Simulation summary

Within HSE06, a substitutional silicon defect (Si_C) near the Al2O3-on-SiC interface (4H polytype, (0001) plane) (d = 0.5 Å into 4H-SiC at interface 2 (C face (000-1) facing Al2O3), bonds to 1 O + 3 Si) (remark: one site in one model; not converged with the cell's size; this method missed its lab check) is found to have a Franck–Condon level for +2 → +1 above the valence band top of 4H-SiC of 0.61 eV, a relaxation energy after the vertical transition from charge +2 to +1 of 0.43 eV, a Franck–Condon level for +1 → +2 above the valence band top of 4H-SiC of -0.17 eV, a relaxation energy after the vertical transition from charge +1 to +2 of 0.35 eV and an offset ΔQ of the potential energy minima in the configuration coordinate diagram, +2/+1 of 1.4 amu^½ Å.
a Si vacancy near the interface of SiO2 on the (1-100) face of 4H-SiC (interface 1, 3.7 Å deep in SiC (4H polytype), site with C coordination number 4) was studied in HSE06 (remark: one site in one model; this method missed its lab check), where its Franck–Condon level for -2 → -3 above the valence band top of 4H-SiC equals 3.22 eV, its relaxation energy after the vertical transition from charge -2 to -3 equals 0.36 eV, its Franck–Condon level for -3 → -2 above the valence band top of 4H-SiC equals 2.50 eV, its relaxation energy after the vertical transition from charge -3 to -2 equals 0.35 eV and its offset ΔQ of the potential energy minima in the configuration coordinate diagram, -2/-3 equals 0.9 amu^½ Å.